Simulation summary

HSE06 predicts that Sb on the Sn site (site 4 of 4) in hexagonal Sn$_3$InAu$_2$ in No. 187 (1 of 18 replaced) (remark: doubtful: it includes the strain energy of another functional's geometry) has an energy of substitution of 0.17 eV.
HSE06 gives Ag on the Al site in vanadium aluminum carbide MAX phase in No. 194 (1 of 8 replaced) (remark: doubtful: it includes the strain energy of another functional's geometry) an energy of substitution of 1.58 eV.
MACE-MPA-0 (machine-learned potential) gives Ga on the In site in rhombohedral silver indium selenide in No. 166 (1 of 7 replaced) an energy of substitution of 0.28 eV.
AM05 gives Cu substituting for Pd in Mg2YPd in Cmcm (1 in 6) (remark: doubtful: it includes the strain energy of another functional's geometry) an energy of substitution of 1.37 eV.
r2SCAN+rVV10 gives Pb on the Ti site in titanium dioxide-II in No. 60 (1 of 8 replaced) an energy of substitution of 7.51 eV.
vdW-DF2 predicts that Zn on the Ni site in tetragonal AgNiCo$_2$ in No. 123 (1 of 8 replaced) (remark: doubtful: it includes the strain energy of another functional's geometry) has an energy of substitution of -0.24 eV.
PBEsol predicts that Ir on the Ta site (3-fold site) in hexagonal perovskite Ta$_4$Ba$_5$O$_{15}$ (1 of 4 replaced) has an energy of substitution of 8.44 eV.
PBEsol predicts that P on the O site in pyrite iridium oxide (1 of 16 replaced) has an energy of substitution of 1.84 eV.
HSE06 gives Br substituting for Te in BeTe in F-43m (1 in 27) (remark: doubtful) an energy of substitution of 1.85 eV.
optB88-vdW gives Mg on the In site (site 2 of 2) in monoclinic AlGa$_2$In$_3$As$_6$ in No. 3 (1 of 6 replaced) (remark: doubtful: it includes the strain energy of another functional's geometry) an energy of substitution of -0.18 eV.
optB88-vdW predicts that Co on the Ga site in orthorhombic GaCd$_2$AgS$_4$ in No. 31 (1 of 4 replaced) (remark: doubtful: it includes the strain energy of another functional's geometry) has an energy of substitution of 2.08 eV.
PET-OMat-S (machine-learned potential) predicts that Sn on the In site in tetragonal InRh$_3$Mg$_2$ in No. 123 (1 of 4 replaced) has an energy of substitution of -0.46 eV.
PBEsol predicts that As on the Mg site in magnesium oxide (1 of 27 replaced) (remark: doubtful) has an energy of substitution of 7.83 eV.
HSE06+D3(BJ) predicts that Al on the Ga site in monoclinic GaInSSe in No. 12 (1 of 6 replaced) (remark: doubtful: it includes the strain energy of another functional's geometry) has an energy of substitution of -0.50 eV.
PBEsol gives Ga on the Al site (site 2 of 2) in orthorhombic Al$_3$V$_{12}$Ge in No. 47 (1 of 6 replaced) an energy of substitution of -0.29 eV.
GAM predicts that Zn on the Ga site (site 2 of 2) in tetragonal Ga$_3$BP$_4$ in No. 115 (1 of 12 replaced) has an energy of substitution of 1.07 eV.
HSE06 predicts that In on the Pb site (site 3 of 3) in monoclinic CdPb$_5$S$_6$ in No. 12 (1 of 15 replaced) (remark: doubtful: it includes the strain energy of another functional's geometry) has an energy of substitution of 0.60 eV.
r2SCAN predicts that Rh on the Bi site in hexagonal Bi$_2$Si$_3$O$_9$ in No. 176 (1 of 4 replaced) has an energy of substitution of 3.73 eV.
LDA gives Si on the Ga site in tetragonal GaCa$_5$Ge$_2$ in No. 140 (1 of 4 replaced) (remark: doubtful: it includes the strain energy of another functional's geometry) an energy of substitution of -0.29 eV.
PBEsol predicts that Au substituting for Pd (site 3 of 3) in YPd6Cu6 in C2/m (1 in 12) has an energy of substitution of 0.09 eV.
MS-B86bl predicts that Bi on the Te site (site 4 of 6) in trigonal HgCdTe$_2$ in No. 156 (1 of 24 replaced) (remark: doubtful: it includes the strain energy of another functional's geometry) has an energy of substitution of 1.09 eV.
rVV10 gives Pb on the Al site in cubic titanium trialuminide (1 of 24 replaced) (remark: doubtful: it includes the strain energy of another functional's geometry) an energy of substitution of 2.53 eV.
r2SCAN+rVV10 gives In substituting for Y (17-fold site) in YSi3 in I4/mmm (1 in 8) (remark: doubtful) an energy of substitution of 3.29 eV.
r2SCAN gives Si substituting for Sb in PdNiSb in F-43m (1 in 8) an energy of substitution of 0.50 eV.
HSE06 gives S substituting for Ge in GeAs2Te4 in R-3m (1 in 4) (remark: doubtful: it includes the strain energy of another functional's geometry) an energy of substitution of 1.78 eV.
r2SCAN gives Li on the Mg site in tetragonal RhMg$_2$ in No. 140 (1 of 16 replaced) an energy of substitution of 0.71 eV.
PET-MAD-S 1.6 (machine-learned potential) predicts that As on the P site in tetragonal FeHf$_4$P in No. 124 (1 of 4 replaced) has an energy of substitution of 0.55 eV.
r2SCAN+rVV10 gives Cr on the Si site in magnesium metasilicate post-perovskite (1 of 12 replaced) an energy of substitution of 2.27 eV.
r2SCAN+rVV10 predicts that Re on the Ru site in trigonal Ru$_2$SrO$_6$ in No. 162 (1 of 6 replaced) (remark: doubtful: it includes the strain energy of another functional's geometry) has an energy of substitution of -4.38 eV.
PBEsol predicts that Ga substituting for Sn in MgSnPAs in I212121 (1 in 8) has an energy of substitution of 0.37 eV.
r2SCAN+SOC predicts that In on the Cu site in cubic Cu$_3$SrO$_4$ in No. 223 (1 of 12 replaced) has an energy of substitution of -1.34 eV.
r2SCAN+D3(BJ)-ATM gives Zn on the In site (site 1 of 3) in monoclinic Ga$_3$In$_3$B$_2$As$_8$ in No. 6 (1 of 6 replaced) an energy of substitution of 0.13 eV.